Computed values

We ran RPA@r2SCAN on ordered RbIBr$_{0.5}$Cl$_{1.5}$ (space group R3m, rhombohedral) and found that its RbIBr$_2$–RbICl$_2$ mixing energy (R$\bar{3}$m endmembers as reference) is 3.171 meV atom⁻¹.